BaSnTi2O7 (Imma) by SevenNet-0 (machine-learned potential) (remark: without LO-TO splitting) => highest-frequency Γ mode without LO–TO splitting 979 cm⁻¹
orthorhombic AlB3N4 (Pmm2), 1.5 GPa by PBE+D3(BJ) (remark: without LO-TO splitting) => highest-frequency Γ mode without LO–TO splitting 1538 cm⁻¹